With transition-state theory on RPBE//r2SCAN+rVV10, we obtain for the etch step (*Si)(*SiH)2Si(OH) + H2O(g) → (*SiH)2Si(OH)2 + *SiH (H2O breaking the Si-Si back bond) on Si(110), with one H on each top Si atom (1.25 nm² cell) (remark: r2SCAN+rVV10 missed its lab check on barriers) a log10(r/s⁻¹) for barrier crossing per vacant site from the gas at 1 Torr and 25 °C of -23.2, a log10(r/s⁻¹) for barrier crossing per vacant site from the gas at 1 Torr and 250 °C of -12.1 and a log10(r/s⁻¹) for barrier crossing per vacant site from the gas at 1 Torr and 600 °C of -6.1.

Calculations on the reaction O-SiH(NMe2)2* + H2O → O-SiH(NMe2)(OH)* + HNMe2 (co-reactant's ligand exchange; following O-H* + SiH(NMe2)3 → O-SiH(NMe2)2* + HNMe2; the grafted Si is bonded to one O of the surface) on amorphous SiO₂ surface with an OH density of 4.1 nm⁻² (1.45 nm² surface cell) with transition-state theory on ωB97M-V//r2SCAN+rVV10 (remark: r2SCAN+rVV10 missed its lab check on barriers; a higher saddle may lie on the way; one patch of a glass that a learned potential made) yield a log10(rate/s⁻¹) per free site from the gas at 1 Torr, 100 °C of 2.6, a log10(rate/s⁻¹) per free site from the gas at 1 Torr, 200 °C of 2.7, a log10(rate/s⁻¹) per free site from the gas at 1 Torr, 300 °C of 2.8, a log10(rate/s⁻¹) per free site from the gas at 1 Torr, 400 °C of 2.9, a log k (base 10, s⁻¹) referenced to the adsorbed state, T = 100 °C of 7.6 and a log k (base 10, s⁻¹) referenced to the adsorbed state, T = 200 °C of 8.8.